NiPTa (#187); r2SCAN; computed band gap Eg 0.00 eV
CaSn₂Te₃ (#164); TM; directional harmonic mean hole mass ⟨1/mh*⟩⁻¹ 0.128 m_e
La₂SnTe (#166); PBEsol; ΔEf -1.19 eV/atom
CNZr₂ (#58); PBEsol; λep 0.649; mean free path of electrons at room temperature 4.060 nm
open-framework silicon (Si24) (#63), +1.6% uniaxial strain along [010]; PBEsol; energy difference ΔE with respect to the unstrained lattice 2.970 meV per atom; uniaxial stress (+ tensile, − compressive) 2.788 GPa
NbRu₆Si₄W (#139), +1% uniaxial strain along [001]; r2SCAN; cell volume per atom 13.3 Å³/atom
ZrSnBr8 (P2); r²SCAN+D3(BJ)-ATM; ΔEf -1.37 eV/atom
AgAuSn (#107); PBEsol; direction-averaged ωp 6.961 eV; in-plane Drude plasma frequency 7.601 eV; unscreened plasma frequency along c 5.462 eV; (ρλ)_avg over directions 11.97 10⁻¹⁶ Ω m²; basal-plane ρλ 10.34 10⁻¹⁶ Ω m²; ρ0λ along c 17.46 10⁻¹⁶ Ω m²